Calculated properties

formula  space group  case  method  remark  εzz (z normal to the (0001) plane) [%]
w-indium mononitride  -  +1.5% isotropic strain within the (0001) plane  PBE  -  -1.118
ordered Si0.5Ge0.3Sn0.2  R3m  -0.75% isotropic strain within the (0001) plane  PBE  -  0.346
Cu2InAlO4  P-3m1  -1.6% biaxial strain in the (0001) plane  PBEsol  -  0.794
wurtzite AlN  P63mc  -0.8% biaxial strain in the (0001) plane  LDA  -  0.488
MnFe2Ge  R-3m  -3% isotropic strain within the (0001) plane  PBE  doubtful  1.988
InAlO3  P63/mmc  +1% isotropic strain within the (0001) plane  PBEsol  -  -0.879
ordered Si0.5Ge0.5  R-3m  -0.75% isotropic strain within the (0001) plane  PBEsol  -  0.322
ordered SnS1.5Se0.5  P3m1  +1.5% isotropic strain within the (0001) plane  PBE+D3(BJ)  -  -1.320
ScInO3  R32  +3% biaxial strain in the (0001) plane  PBEsol  -  -2.963
GaScAl2O6  R3  +2% biaxial strain in the (0001) plane  PBEsol  -  -1.367
LuNbSe4  P-6m2  +0.5% isotropic strain within the (0001) plane  PBE+D3(BJ)  -  -0.331
BiFeO3 (bismuth iron oxide)  R3c  -0.5% isotropic strain within the (0001) plane  PBEsol  not the ground state  0.480